{"compound": "HfOTe", "space_group": "P4/nmm", "method": "r²SCAN", "magnetic moment [μB/atom]": 0.00}
{"compound": "Ca3Mn2O5", "space_group": "R-3m", "method": "HSE", "magnetic moment [μB/atom]": 0.00}
{"compound": "Ba3Si2O7", "space_group": "P21/c", "method": "r²SCAN", "density [g/cm³]": 4.56, "energy above competing phases [meV/atom]": 26, "cohesive energy [eV/atom]": 6.17}
{"compound": "NiAl2S4", "space_group": "P-3m1, No. 164", "method": "r²SCAN+rVV10", "formation energy [eV/atom]": -1.03}
{"compound": "Li2Hf3N4 (011) surface", "space_group": "Immm, No. 71", "method": "r²SCAN", "work function [eV]": 2.13}
{"compound": "Ta4Ni3Os3Rh2 (101) surface", "space_group": "Pm, No. 6", "system": "spin-restricted", "method": "r²SCAN", "surface energy [J/m2]": 2.86}
{"compound": "SnSO4", "space_group": "Pnma, No. 62", "experiment": "formation enthalpy -887 kJ/mol", "method": "HSEsol", "formation energy [eV/atom]": -1.47}
{"compound": "Cs5Nb14O20", "space_group": "I4/mmm, No. 139", "method": "GGA-PBEsol", "magnetic moment [μB/atom]": 0.00}